The reaction O-H* + MoF6 → O-MoF5* + HF on aminated monoclinic HfO2(001), with 3.8 bridging NH2 and 3.8 bridging OH per nm² (1.06 nm² cell) was studied in optB88-vdW//r²SCAN+rVV10 (remark: r2SCAN+rVV10 missed its lab check on barriers; a lower path may exist; the slab has a lower form), where its apparent activation energy relative to the separated reactants equals -0.42 eV and its largest barrier from a minimum on the path itself equals 0.88 eV.

The reaction O-[C3H9Si]* + Ru(EtCp)2 → O-Ru(EtCp)* + [C3H9Si]EtCp (Ru(EtCp)2 = bis(ethylcyclopentadienyl)ruthenium) at a full inhibitor layer of (dimethylamino)trimethylsilane (bound by SiMe3(NMe2) + H* → SiC3H9* + C2H7N; 3.3 per nm²), less one molecule per cell, on Si0.5Ge0.5(100), with OH on each dimer's Si and H on its Ge, on alternate sides of the row (1.22 nm² cell) was studied in r²SCAN+rVV10 (remark: not checked against measurements; from a constrained structure, not a true saddle; one random arrangement of the alloy), where its apparent activation energy relative to the separated reactants equals 4.44 eV and its reaction barrier from the adsorbed state equals 5.37 eV.

Within RPBE//r²SCAN+rVV10, the reaction Ru(dmbd)(CO)3 → C9H9O3Ru* + H* (by C-H scission; Ru(dmbd)(CO)3 = tricarbonyl(2,3-dimethylbutadiene)ruthenium) on clean NiAl (110) facet (0.92 nm² supercell) (remark: r2SCAN+rVV10 missed its lab check on barriers; other bonds change too) is found to have an apparent activation energy relative to the separated reactants of 2.06 eV.

The reaction Mo(CO)6 → Mo(CO)5* + CO* at a full inhibitor layer of butanethiol (bound by BuSH → C4H9S* + ½ H2; 5.9 per nm²), less one molecule per cell, on bare Mo(110) surface (A = 1.54 nm², P = 10 Pa) was studied in transition-state theory on rev-vdW-DF2//r²SCAN+rVV10 (remark: not checked against measurements; from a constrained structure, not a true saddle; the inhibitors move aside, over an unknown barrier; the top may be a constrained point on the way into the layer; the top of the way in, as none of the reaction's own was located; with estimated vibrations), where its log10 of the net rate per site in s⁻¹ at 150 °C, for this reaction in the absence of competing ones equals -18.7, its log10 of the net rate per site in s⁻¹ at 250 °C, for this reaction in the absence of competing ones equals -15.2 and its log10 of the net rate per site in s⁻¹ at 350 °C, for this reaction in the absence of competing ones equals -12.8.

Within r²SCAN+rVV10, H2O adsorbed on a full inhibitor layer of ethanethiol (bound by EtSH → C2H5S* + ½ H2; 6.1 per nm²) on bare W(110) surface (1.48 nm² supercell) (remark: this method missed its lab check on layers' densities and losses) is found to have an energy of molecular adsorption, with negative values meaning bound of -0.12 eV.

The reaction C2H3O2* + H2O → AcOH + OH* at a full inhibitor layer of acetic acid (bound by AcOH + OH* → C2H3O2* + H2O; 3.8 per nm²) on amorphous-like RuO2 layer on Ru(0001) with 3.8 surface OH per nm² (modelling Ru's native oxide) (A = 1.57 nm², P = 10 Pa) was studied in transition-state theory on r²SCAN+rVV10 (remark: this method missed its lab check on layers' densities and losses; a structure isn't fully relaxed; its electronic state is in doubt; one patch of a glass that a learned potential made; other bonds change too; the loss may only thin the layer; with estimated vibrations), where its log10 of the net rate per site in s⁻¹ at 150 °C, for this reaction in the absence of competing ones equals -7.7, its log10 of the net rate per site in s⁻¹ at 250 °C, for this reaction in the absence of competing ones equals -3.3, its log10 of the net rate per site in s⁻¹ at 350 °C, for this reaction in the absence of competing ones equals -1.7 and its log10 of the net rate per site in s⁻¹ at 450 °C, for this reaction in the absence of competing ones equals -0.7.

Within r²SCAN+rVV10, the reaction Co(CO)3(NO) → Co(CO)2(NO)* + CO* on bare Ru(0001) (1.01 nm² cell) (remark: the saddle may be that of another motion) is found to have a d_TS(Co–C) of the bond cleaved in the reaction of 1.96 Å, a lower limit on the imaginary-mode wavenumber at the TS of 43 cm⁻¹ and a ZPE correction to the transition-state energy, relative to the separated reactants of -0.07 eV.

Within rev-vdW-DF2//r²SCAN+rVV10, the reaction Mo(CO)6 → Mo(CO)5* + CO* at a full inhibitor layer of CF3COOH (bound by CF3COOH → C2O2F3* + ½ H2; 5.6 per nm²), less one molecule per cell, on bare TiN(100) (1.78 nm² cell) (remark: not checked against measurements; from a constrained structure, not a true saddle) is found to have an apparent activation energy relative to the separated reactants of 0.77 eV, a reaction barrier from the adsorbed state of 1.31 eV and an increase in TS energy caused by the inhibitor, relative to the uninhibited surface, each at its best site of 1.34 eV.

The reaction [C4H9O3P]H* + MoO2Cl2 → [C4H9O3P]MoO2Cl* + HCl at a full inhibitor layer of butylphosphonic acid (bound by BuPO3H2 → PC4H10O3* + ½ H2; 4.8 per nm²) on bare Pt(111) surface (1.67 nm² supercell) was studied in r²SCAN+rVV10, where its Bader atomic charge of the H atom taking part in the reaction, at the transition state equals 0.40 e, its Bader atomic charge of the Mo atom taking part in the reaction, at the transition state equals 2.60 e and its Bader atomic charge of the Cl atom taking part in the reaction, at the transition state equals -0.37 e.

The reaction C2H3O2* + H2O → AcOH + OH* at a full inhibitor layer of acetic acid (bound by AcOH + OH* → C2H3O2* + H2O; 4.1 per nm²) on a-MoO3 surface (4.1 OH nm⁻²) representing the native oxide of molybdenum (1.46 nm² supercell) was studied in HSE06-D3(BJ)//r²SCAN+rVV10 (remark: r2SCAN+rVV10 missed its lab check on layers' densities and losses; from a constrained structure, not a true saddle; one patch of a glass that a learned potential made), where its reaction barrier from the adsorbed state equals 0.52 eV and its apparent activation energy relative to the separated reactants equals 0.13 eV.

(2,4-dimethylpentadienyl)(ethylcyclopentadienyl)ruthenium adsorbed on a full inhibitor layer of butanethiol (bound by BuSH → C4H9S* + ½ H2; 6.1 per nm²) on bare Cu(111) surface (1.48 nm² supercell) was studied in r²SCAN+rVV10, where its d(Ru_mol···H_inh), shortest equals 3.11 Å, its Ru height of the precursor above the pristine layer's top heavy atom equals 4.0 Å and its q_Bader of the adsorbed molecule equals 0.01 e.

WOCl4 adsorbed on a full inhibitor layer of (dimethylamino)trimethylsilane (bound by SiMe3(NMe2) + H* → SiC3H9* + C2H7N; 2.7 per nm²), less one molecule per cell, on a-Al2O3 with a surface OH coverage of 7.2 per nm² (1.11 nm² supercell) was studied in transition-state theory on HSE06-D3(BJ)//r²SCAN+rVV10 (remark: not checked against measurements; one patch of a glass that a learned potential made; the adsorbed precursor has a lower state, perhaps behind a barrier; the slab has a lower form; with estimated vibrations), where its k_B T² d ln k_des/dT for molecular desorption at 400 °C equals 1.52 eV, its base-10 logarithm of the rate constant for desorption of the intact molecule in s⁻¹ at 250 °C equals 3.0, its base-10 logarithm of the rate constant for desorption of the intact molecule in s⁻¹ at 400 °C equals 6.3 and its base-10 logarithm of the rate constant for desorption of the intact molecule in s⁻¹ at 550 °C equals 8.4.